Calculated properties

When the (100) surface of D023 ZrAl3 (space group I4/mmm) (10.0 Å film) is calculated with SevenNet-l3i5 (machine-learned potential), the surface energy is 1.5 J/m2.